First-principles data

| compound | symmetry | theory | hole mass (harmonic mean over directions) [m_e] |
|---|---|---|---|
| rhombohedral Ga3AlBN5 | R3m, #160 | r²SCAN+SOC | 0.581 |